At the RPBE//rev-vdW-DF2 level, the reaction NH3* → NH2* + H* on Ru(0001) precovered with 11.8 O per nm² (1.02 nm² cell) (remark: not checked against measurements) shows a ΔE_rxn (species adsorbed separately) of 1.54 eV. According to hybrid DFT (HSE06), hydrogen interstitial (H_i) in amorphous In-Ga oxide with In:Ga = 1:1 (site with 1 In neighbours, averaged over 3 sites) (remark: a learned potential made the glass; probably too shallow; leaves out levels buried in the valence band) has an occupied KS level of H measured from the conduction-band minimum, q = -1 of -1.94 eV.